Relaxed structures from a DFT study of SiCl4 adsorbed on Si-terminated tetragonal MoSi2(112) precovered with 3.6 (Cp) per nm²

They can include metastable forms and reference structures, such as a clean host or a free molecule. Learned potentials proposed many of the starting structures, and made any amorphous part.

A slab (C30H30Mo32Si80), relaxed in rev-vdW-DF2 with the first 64 atoms held:
172
Lattice="12.8556 0 0 -0.0108 12.8556 0 0 0 32.5" pbc="T T F"
Si 0.033 0.033 6
Si 6.461 0.033 6
Si 3.244 3.247 6
Si 9.672 3.247 6
Si 0.028 6.461 6
Si 6.456 6.461 6
Si 3.239 9.675 6
Si 9.667 9.675 6
Si 4.03 0.817 6.672
Si 10.458 0.817 6.672
Si 0.814 4.031 6.672
Si 7.242 4.031 6.672
Si 4.025 7.245 6.672
Si 10.453 7.245 6.672
Si 0.808 10.459 6.672
Si 7.236 10.459 6.672
Mo 1.63 1.631 7.321
Mo 8.058 1.631 7.321
Mo 4.841 4.845 7.321
Mo 11.269 4.845 7.321
Mo 1.624 8.059 7.321
Mo 8.052 8.059 7.321
Mo 4.836 11.273 7.321
Mo 11.263 11.273 7.321
Si 5.657 2.445 7.968
Si 12.085 2.445 7.968
Si 2.44 5.659 7.968
Si 8.868 5.659 7.968
Si 5.652 8.873 7.968
Si 12.079 8.873 7.968
Si 2.435 12.087 7.968
Si 8.863 12.087 7.968
Si 0.015 0.015 8.641
Si 6.443 0.015 8.641
Si 3.226 3.229 8.641
Si 9.654 3.229 8.641
Si 0.01 6.443 8.641
Si 6.438 6.443 8.641
Si 3.221 9.657 8.641
Si 9.649 9.657 8.641
Mo 4.042 0.829 9.289
Mo 10.47 0.829 9.289
Mo 0.826 4.043 9.289
Mo 7.253 4.043 9.289
Mo 4.037 7.257 9.289
Mo 10.465 7.257 9.289
Mo 0.82 10.471 9.289
Mo 7.248 10.471 9.289
Si 1.642 1.643 9.937
Si 8.069 1.643 9.937
Si 4.853 4.857 9.937
Si 11.281 4.857 9.937
Si 1.636 8.071 9.937
Si 8.064 8.071 9.937
Si 4.847 11.285 9.937
Si 11.275 11.285 9.937
Si 5.639 2.427 10.609
Si 12.066 2.427 10.609
Si 2.422 5.641 10.609
Si 8.85 5.641 10.609
Si 5.633 8.855 10.609
Si 12.061 8.855 10.609
Si 2.417 12.069 10.609
Si 8.845 12.069 10.609
Mo 6.443 0.024 11.243
Mo 9.654 3.227 11.244
Mo 6.437 6.452 11.243
Mo 9.649 9.655 11.245
Mo 0.013 0.015 11.261
Mo 3.233 3.228 11.268
Mo 0.007 6.443 11.262
Mo 3.228 9.656 11.268
Si 7.232 4.025 11.836
Si 7.226 10.454 11.836
Si 4.029 0.814 11.865
Si 10.457 0.811 11.86
Si 0.808 4.032 11.871
Si 4.023 7.242 11.865
Si 10.45 7.241 11.861
Si 0.802 10.461 11.871
Si 8.075 1.62 12.735
Si 8.07 8.048 12.737
Si 1.62 8.059 12.748
Si 1.626 1.631 12.751
Si 11.274 4.846 12.761
Si 4.838 4.861 12.759
Si 4.833 11.288 12.76
Si 11.268 11.275 12.767
Mo 12.06 2.42 13.133
Mo 2.412 5.641 13.145
Mo 8.83 5.617 13.132
Mo 12.055 8.847 13.135
Mo 8.826 12.046 13.133
Mo 2.408 12.069 13.144
Mo 5.626 2.41 13.17
Mo 5.62 8.839 13.17
Si 6.459 0.039 13.847
Si 9.703 3.225 13.829
Si 6.451 6.47 13.848
Si 9.702 9.649 13.833
Si 0.033 0.042 13.861
Si 3.233 3.248 13.864
Si 0.031 6.467 13.861
Si 3.227 9.677 13.864
Si 7.237 3.986 14.281
Si 7.247 10.401 14.282
Si 4.011 0.755 14.48
Si 10.408 0.778 14.454
Si 0.794 3.983 14.47
Si 3.996 7.191 14.479
Si 10.432 7.172 14.456
Si 0.789 10.413 14.469
H 8.858 1.003 16.232
H 8.902 7.5 16.239
C 4.285 0.723 16.442
C 9.932 0.769 16.354
C 0.614 4.041 16.409
C 4.264 7.154 16.442
C 9.952 7.169 16.357
C 0.614 10.481 16.41
H 12.373 4.141 16.488
H 9.601 4.922 16.547
H 4.857 4.959 16.454
H 12.375 10.611 16.487
H 4.863 11.382 16.454
H 9.776 11.36 16.593
H 0.815 1.804 16.744
C 5.15 5.988 16.651
C 5.158 12.41 16.651
H 3.258 0.652 16.822
H 3.236 7.079 16.817
H 0.763 8.242 16.761
C 5.095 1.876 16.874
H 4.735 2.901 16.877
C 10.092 5.809 16.946
H 1.173 6.185 16.894
C 5.071 8.309 16.875
H 4.708 9.333 16.879
H 1.219 12.615 16.88
C 1.171 2.799 17
C 1.141 9.23 17.011
C 10.189 12.296 16.969
C 6.388 0 17.099
H 10.679 2.801 17.054
C 1.36 5.129 17.077
C 6.368 6.436 17.099
H 10.877 9.108 17.106
C 1.383 11.556 17.071
C 6.338 1.439 17.239
C 10.671 1.723 17.211
C 6.316 7.875 17.239
C 10.768 8.034 17.238
H 7.239 5.817 17.317
H 7.246 12.234 17.317
H 7.164 2.066 17.58
H 7.14 8.502 17.58
C 2.146 3.137 17.892
C 2.264 4.584 17.94
C 2.121 9.553 17.902
C 2.273 10.997 17.939
C 10.928 5.884 18.02
C 11.022 12.47 18.034
C 11.326 1.029 18.183
C 11.351 7.262 18.199
H 2.748 2.446 18.481
H 2.707 8.853 18.497
H 2.971 5.129 18.565
H 11.245 5.051 18.648
H 2.99 11.532 18.562
H 11.422 11.682 18.674
H 11.981 1.454 18.944
H 12.035 7.61 18.972
